First-principles data

At the PBEsol level, a sheet of Pt2STe3 shows an electron affinity (EA) of 4.30 eV.
According to r2SCAN, Mg3RhPt2In3 (P-62m, hexagonal) has a calculated E_gap of 0.00 eV.
At the PBEsol level, a neutral N interstitial in CaPt2O4 (P42/mmc) (28-atom cell, from the pure elements) shows an E_f of 2.31 eV.
According to PET-OMat-S (machine-learned potential), La3YRu4Pb4Si4 (Cm, monoclinic) has a cell volume per atom of 22.4 Å³ per atom.
According to SCAN, Se substituting for N (site 1 of 2) in orthorhombic MgSiN2 (Pna21) (1 in 16) has a M_tot per cell of 1 μ_B and a largest single-site spin moment (m_max) of 0.153 μ_B.
According to HSE06, a Be_Mg center in MgC2 (P42/mnm, tetragonal) (doped with 12.5% beryllium) (remark: doubtful: the cell's symmetry or starting geometry may have kept it from a lower structure) has a calculated largest gap near EF of 3.771 eV and a calculated energy separation between the highest filled and lowest empty states of 3.771 eV.
According to HSE06, La3LuW6O24 (P1, triclinic) has a calculated E_gap of 5.20 eV.
According to r2SCAN+D3(BJ), an isolated sheet of Nb3Se2 (I4/mmm, tetragonal) (3L) has a DOS near EF (about ±0.2 eV) of 0.363 states/eV per atom.
According to HSE06, a Pb_Bi center in half-Heusler DyPdBi (1 of 8 replaced) (remark: doubtful: the cells may be in different spin or electronic states, so their differences needn't come from the stated change) has a DOS near EF (about ±0.4 eV) of 0.424 states/eV per atom, a DOS spin polarization near EF of -74.83 %, a M_tot per cell of 40.28 μ_B and a largest single-site spin moment (m_max) of 5.043 μ_B.
According to HSE06, ZrRh3Zn2 (P-3m1, trigonal) has a calculated E_gap of 0.00 eV.
According to HSE06, a Pb_Al center in Zr3CuAl3Si2 (P31m, trigonal) (1 of 9 replaced) has a substitution energy E_sub of 2.33 eV.
At the HSE06+D3(BJ) level, a Ga_Zn center in CdSnZnO3 (P21/m, monoclinic) (1 of 4 replaced) shows a calculated largest gap near EF of 1.464 eV and a calculated energy separation between the highest filled and lowest empty states of 0.000 eV.
According to PBEsol, a V_Sn× center in SnPt3S4Se4 (P3m1, trigonal) (relative to the pure elements, supercell of 48 atoms) (remark: doubtful: it includes the strain energy of another functional's geometry) has an E_f of 4.62 eV.
According to MS-B86bl, SnGe3 (Cm, monoclinic) has a DOS near EF (about ±0.4 eV) of 0.069 states/eV per atom.
At the PBEsol level, Ca3Cu2O5 (Immm, orthorhombic) shows a DOS near EF (about ±0.4 eV) of 0.190 states/eV per atom.
According to optB88-vdW, a V_Si× center (next to 3 Ge, 2 Mo, 2 Si and 3 W) in W2MoGe3Si3 (Cm, monoclinic) (relative to the pure elements, supercell of 27 atoms) (remark: doubtful: it includes the strain energy of another functional's geometry) has an E_f of 1.60 eV.
At the HSE12s+SOC level, a S_F center (2-fold site) in PdAgF4 (C2/c, monoclinic) (1 of 16 replaced) shows a DOS near EF (about ±0.4 eV) of 0.229 states/eV per atom.
According to r2SCAN, MgTa2Se3S (Pmn21, orthorhombic) has a calculated E_gap of 0.47 eV.
At the HSE06 level, the (101) surface of AuCuIn4 (P4/mmm) (14.8 Å film) shows a work function Φ of 4.03 eV.
According to r2SCAN, N substituting for C (next to 4 Si) in HfWSi2C4 (P3m1) (1 in 16) has a substitution energy E_sub of -1.14 eV.
According to r2SCAN+SOC, RhPt2B (Pmmn, orthorhombic) (remark: doubtful: it includes the strain energy of another functional's geometry) has an E_form of -0.19 eV atom⁻¹.
At the PBEsol level, LuGe (P21/m) shows a Debye temperature from elastic constants of 295.6 K.
According to SCAN+rVV10, MnCrIr6 (P-6m2) has a cell volume per atom of 13.1 Å³ per atom.
According to HSE06, Ti2NbVO8 (Imm2, orthorhombic) has a calculated E_gap of 2.00 eV.
According to HSE06, Mn substituting for B in zinc-blende BP (F-43m) (1 in 27) (remark: doubtful: it includes the strain energy of another functional's geometry) has a substitution energy E_sub of 4.36 eV.
At the rev-vdW-DF2 level, the (001) Au3Sn2Ge2 surface (C2/m, monoclinic) (18.7 Å thick film) shows a work function Φ of 4.80 eV.
According to PBEsol, CdHg3S3Se (P1, triclinic) has a cell volume per atom of 26.2 Å³ per atom.
At the PET-OMAD-S (machine-learned potential) level, a Ta_Pt center in damiaoite (PtIn2) (1 of 8 replaced) shows a substitution energy E_sub of 4.05 eV.
At the HSE06 level, the (11-20) TlAsTe2 surface (R3m, rhombohedral) (10.4 Å thick film) shows a γ_surf of 0.13 J m-2.
According to r2SCAN+SOC, Nb substituting for Mo (site 1 of 3) in TiMo3Al12 (Cm) (1 in 6) (remark: doubtful: the average over energy may be far from the value at the Fermi level itself, and can even change the other way) has a DOS near EF (about ±0.4 eV) of 0.361 states/eV per atom.
At the LDA level, a V_Ag× center in Mg2AgGeTe4 (I-42m, tetragonal) (simulation box of 32 atoms) shows a DOS near EF (about ±0.4 eV) of 0.269 states/eV per atom.
According to SevenNet-l3i5+D3(BJ) (machine-learned potential), a Cl_F center in Cs2RbGaF6 (Fm-3m, cubic) (1 of 18 replaced) has a substitution energy E_sub of 2.16 eV.